First-principles data

Crystal, Case, Theory, Remark, Optical effective mass of the electrons [m_e], Unscreened plasma energy [eV]
3C-SiC (F-43m) containing 3.0×10²¹ cm⁻³ of substitutional N_C (6.25% of the C sublattice), "periodically doped with neutral impurities, r2SCAN cell parameters from before doping, excluding SOC", HSE06 on r2SCAN geometries, this method missed its lab check, 0.388, 3.28
P63mc 4H-SiC with 0.781% substitution of C by As (3.8×10²⁰ cm⁻³), "uncharged dopants in a regular array, each on a hexagonal site next to 4 silicon atoms, r2SCAN lattice as before doping, 3m symmetry at the dopant, SOC ignored", r2SCAN meta-GGA, "the same calculation in HSE06 missed its lab check; another form is close in energy, and other methods may prefer it; the mass is rough, as the band is strongly mixed", 0.419, 1.12
3C-SiC (F-43m) with Te on 6.25% of the C sites (3.0×10²¹ cm⁻³), "periodic array of neutral dopants, at the undoped r2SCAN lattice, no spin-orbit coupling", TASK on r2SCAN geometries, "the same calculation in HSE06 missed its lab check; the mass is rough, as the band is strongly mixed", 0.429, 4.41
InP (F-43m) at a substitutional Sn doping level of 7.3×10²⁰ cm⁻³ (In-site dopant fraction x = 3.7%), "ordered neutral dopants, r2SCAN+rVV10 lattice parameters of the pristine host, spin-orbit coupling neglected", HSE06 on r2SCAN geometries, this method missed its lab check; the sampled k-points may miss some valleys, 0.273, 1.92
4H-SiC (P63mc) with a substitutional P concentration of 1.3×10²¹/cm³ (2.78% of Si lattice sites), "r2SCAN cell dimensions of the dopant-free crystal, periodic neutral dopants, k site 4-fold coordinated by C, local point group 3m, spin-orbit effects excluded", TASK on r2SCAN geometries, "the same calculation in HSE06 missed its lab check; another form is close in energy, and other methods may prefer it", 0.435, 2.06
In2O3 (Ia-3) with Ta on 6.25% of the In sites (1.9×10²¹ cm⁻³), "periodic array of neutral dopants, site beside 6 O, at the undoped r2SCAN lattice, site symmetry 2, no spin-orbit coupling", HSE06 on r2SCAN geometries, "this method missed its lab check; another form is close in energy, and other methods may prefer it; the band is ill-defined at some k-points; the mass is rough, as the band is strongly mixed", 0.847, 2.49
InP (F-43m) with Sn on 3.12% of the In sites (6.1×10²⁰ cm⁻³), "periodic array of neutral dopants, at the undoped r2SCAN+rVV10 lattice, no spin-orbit coupling", r2SCAN meta-GGA, the same calculation in HSE06 missed its lab check; the sampled k-points may miss some valleys, 0.283, 1.73
"Sc-doped InGaZnO₄ (R3m, 25% of Zn sites substituted, 3.1×10²¹ cm⁻³)", "crystalline, separate Ga and Zn layers, periodic dopants (q = 0), undoped r2SCAN cell, w/o SOC", HSE06 on r2SCAN geometries, this method missed its lab check, 0.613, 2.63